DFT results

[HSE] Li1 Mg1 Ni1 Zn3 (No. 156): density = 5.61 g/cm³, energy above competing phases = 59 meV/atom
[r²SCAN+rVV10] S5 Te4 (No. 5): density = 4.41 g/cm³, energy above competing phases = 49 meV/atom, cohesive energy = 2.77 eV/atom
[r²SCAN] Ge1 Mo1 Si5 W2 (No. 65): density = 9.14 g/cm³, cohesive energy = 5.70 eV/atom, states at Fermi level = 0.07 per eV per atom
[r²SCAN] Ac3 B1 O6 (No. 36): density = 7.82 g/cm³, energy above competing phases = 117 meV/atom, cohesive energy = 6.75 eV/atom